DFT results

r²SCAN gives HfPt6Cu in P4/mmm, #123 a density of states within about 0.4 eV of the Fermi energy of 0.750 states/eV per atom.
r²SCAN+SOC predicts that the point defect N_S (site 1 of 4) in ZrWMo2S8 in P-6m2, #187 (1 in 24) (remark: doubtful: the cells may differ in a second way, such as a distortion that only some of them made, so their differences needn't come from the stated change) has a density of states within about 0.4 eV of the Fermi energy of 0.141 states/eV per atom.
r²SCAN gives ScZn2 in P63/mmc, #194 a density of states within about 0.4 eV of the Fermi energy of 0.744 states/eV per atom.
PBEsol predicts that Zn substituting for Mg in Mg2TaPt3 in P4/mmm (1 in 8) has a density of states within about 0.4 eV of the Fermi energy of 0.415 states/eV per atom.
r²SCAN+rVV10+SOC gives a neutral C-on-N antisite (site 1 of 2) in Zr8Al2C3N3 in P-3m1 (48-atom cell) a density of states within about 0.4 eV of the Fermi energy of 0.259 states/eV per atom.
r²SCAN predicts that the neutral point defect v_Mn (site 1 of 3) in V2Mn3CoSi2 in R3m, #160 (32-atom cell) (remark: doubtful: a missing or small moment may come from starting with too little spin, or none) has a density of states within about 0.4 eV of the Fermi energy of 0.471 states/eV per atom.
r²SCAN predicts that the neutral point defect Ti_Ni in ordered Hf0.5Ti0.5Ni2 in F-43m, #216 (24-atom cell) has a density of states within about 0.4 eV of the Fermi energy of 0.974 states/eV per atom.
PBEsol gives La2NiCuSi4 in Amm2, #38 a density of states within about 0.4 eV of the Fermi energy of 0.318 states/eV per atom.
r²SCAN predicts that Sc7Ge2Te2 in Imm2, #44 has a density of states within about 0.4 eV of the Fermi energy of 0.883 states/eV per atom.
LAK gives the neutral point defect V_Se in TaPtSe2Te2 in P-3m1, #164 (24-atom cell) a density of states within about 0.4 eV of the Fermi energy of 0.451 states/eV per atom.
HISS predicts that the neutral point defect Ti_Nb in TiNbMo6 in P4/mmm, #123 (32-atom cell) has a density of states within about 0.4 eV of the Fermi energy of 0.578 states/eV per atom.
PBEsol predicts that the point defect Cu_Pt in L12-ordered CrPt3 (1 in 24) has a density of states within about 0.4 eV of the Fermi energy of 1.024 states/eV per atom, a spin polarization P close to the Fermi level of 63.12 %, a total spin moment per cell of 21.12 Bohr magnetons and a maximum local spin moment of 2.762 Bohr magnetons.
PBEsol gives the point defect Ge_P in NiAs-type AlP in P63/mmc, #194 (1 in 24) a density of states within about 0.4 eV of the Fermi energy of 0.218 states/eV per atom.
GAM predicts that the neutral point defect Ca_Bi (next to 6 Bi, 4 Ca and 2 In) in Ca2InBi5 in I4/mmm, #139 (32-atom cell) has a density of states within about 0.4 eV of the Fermi energy of 0.541 states/eV per atom.
r²SCAN+rVV10 predicts that the point defect W_Cr (12-fold site) in Cr23C6 in Fm-3m, #225 (1 in 23) has a density of states within about 0.4 eV of the Fermi energy of 0.782 states/eV per atom.
HSEsol gives Cu2HgSnSeTe3 in Cm a density of states within about 0.4 eV of the Fermi energy of 0.043 states/eV per atom.
HSE06 gives Ti3PtO in I4/mcm, #140 a density of states within about 0.4 eV of the Fermi energy of 0.682 states/eV per atom, an elastic stiffness constant C11 of 206.7 GPa, an elastic stiffness constant C12 of 270.1 GPa, an elastic stiffness constant C13 of 165.3 GPa, an elastic stiffness constant C33 of 285.8 GPa and an elastic stiffness constant C44 of -15.53 GPa.
optB88-vdW predicts that the point defect Sn_Nb in VNbO4 in I-4m2, #119 (20% Sn) has a density of states within about 0.4 eV of the Fermi energy of 0.474 states/eV per atom, a spin polarization P close to the Fermi level of 91.47 %, a total spin moment per cell of 8.99 Bohr magnetons and a maximum local spin moment of 1.732 Bohr magnetons.
PBEsol predicts that the point defect Li_Ga in Ca2Pd3GaGe4 in P-4m2, #115 (1 in 4) has a density of states within about 0.4 eV of the Fermi energy of 0.411 states/eV per atom.
r²SCAN gives the point defect Pt_Pd in YPdGe2 in C2/m, #12 (1 in 8) (remark: doubtful: the cells may differ in a second way, such as a distortion that only some of them made, so their differences needn't come from the stated change) a density of states within about 0.4 eV of the Fermi energy of 0.302 states/eV per atom.
PBEsol gives Fe3Pt6Mn2Ni in C2/m (remark: not the ground state) a density of states within about 0.4 eV of the Fermi energy of 1.003 states/eV per atom, a spin polarization P close to the Fermi level of -23.29 %, an isotropic shear modulus μ (Hill approximation) of 97.95 GPa, a Young's modulus E in the Hill approximation of 255.1 GPa, a max. Γ phonon freq. (computed cell) of 258.2 cm-1 and a maximum local spin moment of 3.254 Bohr magnetons.
SG4 gives LaGa4Al in Cmcm, #63 a density of states within about 0.4 eV of the Fermi energy of 0.449 states/eV per atom.
LDA gives Sr2IrAuIn4 in Pm, #6 a density of states within about 0.4 eV of the Fermi energy of 0.478 states/eV per atom.
HSE06 predicts that the neutral point defect Co_Ni in Co2Pt3Ni in P-3, #147 (36-atom cell) (remark: doubtful: the cells may be in different spin or electronic states, so their differences needn't come from the stated change) has a density of states within about 0.4 eV of the Fermi energy of 0.325 states/eV per atom, a spin polarization P close to the Fermi level of -12.34 %, a total spin moment per cell of 38.94 Bohr magnetons and a maximum local spin moment of 2.320 Bohr magnetons.